Computed values

Crystal & System & Functional & Remark & Result \\
\hline
amorphous SiO_x network with stoichiometry x = 1.5 (represented by Si44O66) & reaction Si-O + HCl → Si-Cl + H-O of one molecule with one Si-O bond, at the bond with the lowest transition state found & r2SCAN on r2SCAN+rVV10 geometries & barely checked against measurements; the glass is a bond-switching model; probably about 0.2 eV too low, to judge by coupled cluster on molecules & activation barrier ΔE‡ referenced to the molecule's most stable precursor state at the bond 0.65 eV \\
(101)-oriented alpha-cristobalite SiO2 with a silanol number of 4.9 OH/nm2 (all single silanols) & reaction La-O-H* + ZnEt2 → La-O-ZnEt* + C2H6 (next cycle's ligand exchange; following O-H* + LaCp3 → O-La(C5H5)2* + CpH and then O-La(C5H5)2* + H2O → O-La(C5H5)(OH)* + CpH and then O-La(C5H5)(OH)* + H2O → O-La(OH)2* + CpH; the grafted La is bonded to two O and two OH of the surface), 1.63 nm² cell & rev-vdW-DF2//r2SCAN+rVV10 & r2SCAN+rVV10 missed its lab check on barriers; a higher saddle may lie on the way; other bonds change too; the starting surface has a lower form & activation energy from the adsorbed state 0.59 eV \\
a-HfO2 surface, no adsorbates & etch step CH3F(g) → CH3 (on 1 O) + F (on 1 Hf), with the surface's O-Hf formed, and Hf-O parted (CH3F breaking its C-F bond), 1.19 nm² cell & r2SCAN+rVV10 & not checked against measurements; one patch of a glass that a learned potential made & activation energy from the adsorbed state 1.04 eV; energy of the TS referenced to the separated reactants -0.02 eV; reverse reaction barrier 1.94 eV \\
Ge(111) with one H on each top Ge atom & etch step I(g) → I (on its neighbour Ge), with the surface's Ge-Ge (the named bond) parted, which frees GeI3 (the first reaction of I• near the Ge-Ge back bond of (*Ge)GeI3), 1.25 nm² cell & rev-vdW-DF2//r2SCAN+rVV10 & r2SCAN+rVV10 missed its lab check on barriers; a barrierless path may exist; a lower path may exist; another bond may react more easily; semilocal DFT tends to lower or remove radicals' barriers & activation energy from the adsorbed state 0.50 eV; reverse reaction barrier 1.14 eV \\
otherwise H-terminated 4H-SiC(0001) & reaction N2(g) → N2* (addition to dangling bonds; one N atom bonds to each site) at two neighbouring top atoms (bare Si and bare Si), 0.98 nm² cell & HSE06-D3(BJ)//r2SCAN+rVV10 & r2SCAN+rVV10 missed its lab check on barriers; a spin crossing wasn't calculated; its electronic state is in doubt & highest minimum-to-saddle barrier 0.13 eV \\
hydroxylated α-Al2O3(0001) surface (15.3 bridging OH nm⁻²) & reaction O-H* + VCl4 → O-VCl3* + HCl (first ligand exchange), 1.37 nm² cell & rev-vdW-DF2//r2SCAN+rVV10 & r2SCAN+rVV10 missed its lab check on barriers; other bonds change too & activation energy from the adsorbed state 1.26 eV; apparent barrier referenced to separated reactants -0.36 eV; Eb,rev referenced to the adsorbed products 0.78 eV \\
bare Ir(111) facet & reaction WF6 → WF5* + F* (dissociative adsorption), 1.02 nm² cell & RPBE//r2SCAN+rVV10 & r2SCAN+rVV10 missed its lab check on barriers; the saddle may be that of another motion & activation energy from the adsorbed state 1.43 eV; apparent barrier referenced to separated reactants 1.77 eV; Ea,rev 0.04 eV; energetic span of the reaction path (largest rise from any state to a later one) 1.77 eV \\
Si(100)(2×1)-H, one H atop each dimer atom & etch step (*Si)2(*SiH)SiH + H2O(g) + H2O(g) → (*Si)2SiH(OH) + *SiH2 + H2O(g) (H2O breaking the Si-Si dimer bond, with a second H2O as the proton's relay), 1.18 nm² cell & r2SCAN+rVV10 & this method missed its lab check on barriers & activation energy from the adsorbed state 1.25 eV; overall activation energy with desorption included, taken as the largest climb from any state to a later one 1.25 eV \\